First-principles data

formula & symmetry & system & functional & result \\
\hline
CaLa2Zn & P4/mmm & +1.6% biaxial strain in the (100) plane & PBEsol & lowest optical phonon at the zone centre (negative if imaginary) 73.39 cm⁻¹ \\
ScInN2 & C2/m & -1.2% uniaxial strain along [001] & PBEsol & energy relative to the unstrained cell 1.598 meV/atom; uniaxial stress, positive in tension -3.434 GPa \\